formula	space group	system	theory	remark	computed smallest direct gap [eV]
InGaSeTe2	-	freestanding sheet, lattice fixed to that of InSbSeTe2	PBE	-	0.795
GaAlAsSb	Pmm2	-	PBEsol	doubtful: the gap is so narrow that the bands may be crossed or inverted	0.170
TiNiSi	F-43m	-3.6% biaxial strain in the (110) plane	PBE	-	0.950
ScInGa2O6	R3	-	HSEsol	-	4.168
InAl2As2Sb	Imm2	+1.6% uniaxial strain along [010]	HSE06	-	1.340
ordered Cd0.5Zn0.5GeO3	R3	-	WC	-	2.035
WS3	P4/mbm	-	r2SCAN	-	1.513
In2CS	P3m1	-	PBE0	-	1.103
YTeI	-	freestanding sheet	WC+SOC	-	2.208
YLuGa2O6	I-42m	-	HSE06@PBE	-	5.482
ordered Cd0.5Zn0.5Te	P-4m2	-	r2SCAN	-	1.378
ordered Mg0.75Cd0.25O	Pm-3m	+2% biaxial strain parallel to (001), zero out-of-plane strain	BLYP	-	2.377
ordered Cd0.5Zn0.5S0.75Se0.25	Pm	-	HSE06	-	1.950
Cd3ZnSe4	Cm	+2% biaxial strain in the (010) plane	GLLB-SC	-	1.328
Ga3AsSb2	Imm2	-	r2SCAN	-	0.305
NaMgF3	Pnma	uniaxially strained by +3% along [100]	HSE03	-	8.854